Computed values

Calculations on an O atom (neighbours Ga at 1.85 Å (which has 4 O), Zn at 1.93 Å (4 O), In at 2.12 Å (4 O); 2.63 Å from the defect) at an O vacancy (charge +2; the missing O was bonded to 2 Ga; nearest metals Ga at 1.6 Å, Ga at 2.7 Å, Zn at 2.8 Å, Ga at 3.1 Å and In at 3.5 Å) in amorphous mixed oxide of indium, gallium and zinc in the atomic proportions 1:3:2 with r²SCAN with a full core hole (remark: such values missed their lab check; a learned potential made the glass; includes a lasting rearrangement of the glass) yield a defect-induced shift of the same atom's O K-edge onset of -0.09 eV and a shift in the center of gravity of the O K-edge absorption relative to the same atom without the defect of -0.13 eV.